We ran r²SCAN on Ca3GeO5 (space group P-43m) (-1.5% biaxial strain in the (001) plane) and found that its E(ε) − E(0) is 2.184 meV atom⁻¹ and its mean in-plane stress (negative in compression) is -1.492 GPa. We ran MACE-MPA-0 (machine-learned potential) on RhCo3Ni2 (space group Amm2) (+2.4% biaxial strain in the (001) plane) and found that its E(ε) − E(0) is 14.36 meV atom⁻¹ and its mean in-plane stress (negative in compression) is 7.893 GPa. When MnCo5Tl6 (space group Cmmm) (+2% biaxial strain in the (001) plane, other dimensions held) is calculated with MACE-MPA-0 (machine-learned potential), the E(ε) − E(0) is 8.052 meV atom⁻¹ and the mean in-plane stress (negative in compression) is 3.541 GPa. When HfZr2TiO8 (space group C222) (+3% biaxial strain in the (010) plane, other dimensions held) is calculated with MACE-MPA-0 (machine-learned potential), the E(ε) − E(0) is 28.02 meV atom⁻¹ and the mean in-plane stress (negative in compression) is 10.00 GPa.